Calculated properties

When the (11-20) facet of HgZn4Se2Te3 (R3m) (film 6.3 angstroms in thickness) is calculated with HISS, the calculated band gap is 2.6 eV. We ran MS-B86bl on the (100) surface of Ta2Nb4CN5 (C2/m) (5.6 Å film) and found that its calculated band gap is 0.0 eV. When the (11-20) facet of Co3Al (P-6m2) (film 6.4 angstroms in thickness) is calculated with r²SCAN, the calculated band gap is 0.0 eV. We ran r²SCAN+D3(BJ) on the (010) facet of BeCdSe2 (Pmc2_1) (film 20.9 angstroms in thickness) and found that its calculated band gap is 2.2 eV.